We ran DFT (PBEsol) on the (110) surface of PtNiAl2 (space group Pmmm) (8.5 Å film) and found that its work function is 4.70 eV.

When Cs3P2Br4Cl5 (space group P1) is calculated with DFT (PBEsol) (remark: doubtful), the electron effective mass is 0.48 m_e.

When hexagonal LaY(10-10) surface (space group P63/mmc) (12.7 Å thick film) is calculated with DFT (PBE), the work function is 3.16 eV.

When a neutral vacancy on the Ga sublattice (V_Ga) in a sheet of gallium(II) sulfide (cell size N_atoms = 36) is calculated with DFT-LDA, the largest spin moment on one atom is 0.265 μB.